Simulation summary

CoNbB$_4$ (Cmmm) was studied in GGA-PBEsol, where its net spin moment equals 0.00 Bohr magnetons per atom.
Within r²SCAN, InCd (R$\bar{3}$m) is found to have a net spin moment of 0.00 Bohr magnetons per atom.